Simulation summary

tetragonal Rh₂Fe₆N [I4/mmm]; DFT-r2SCAN; magnetic moment per atom: 2.07 μB per atom
monoclinic WBr₂Cl₂ [P2/c]; DFT-r2SCAN; magnetic moment per atom: 0.40 μB per atom
Fe3CoSi4 [R3]; DFT-r2SCAN; magnetic moment per atom: 0.40 μB per atom
cubic HfPbF₆ [Fm3̄m]; DFT-HSE06; magnetic moment per atom: 0.00 μB per atom
orthorhombic Sn₉Rb₂Cs₂ [Imm2]; DFT-PBE; magnetic moment per atom: 0.00 μB per atom
tetragonal CaCs₂Cl₄ [I4/mmm]; r2SCAN0; magnetic moment per atom: 0.00 μB per atom
LiCoGeO4 [Imma]; r2SCAN+U; magnetic moment per atom: 0.00 μB per atom
MnSiN2 [P41212]; DFT-r2SCAN; magnetic moment per atom: 0.00 μB per atom
triclinic VLiOF₄ [P1̄]; DFT-r2SCAN; magnetic moment per atom: 0.00 μB per atom
orthorhombic BaAsCl [Pnma]; DFT-PBE; magnetic moment per atom: 0.00 μB per atom
Fe3Br5F2 [P2/m]; r2SCAN+U; magnetic moment per atom: 0.00 μB per atom
tetragonal U₂SrSe₄ [I4̄2d]; DFT-PBE; magnetic moment per atom: 0.86 μB per atom